We ran DFT-PBEsol on a (100) thin film of ScTe4 (approx. thickness 13 Å, Se instead of the outermost Te) and found that its vacuum work function is 5.28 eV.

When the CaBi (10-10) surface (P6_3/mmc, #194) (4.2 Å thick) is calculated with SG4 (remark: doubtful), the vacuum work function is 2.59 eV.

We ran DFT-PBEsol on the (001) facet of chromous bromide (CrBr2) (P4_2/mnm, #136) (9.4 Å thick) and found that its vacuum work function is 4.69 eV.

We ran r2SCAN+SOC on the ScHfRhZn (110) surface (P4mm, #99) (4.6 Å thick) and found that its vacuum work function is 3.87 eV.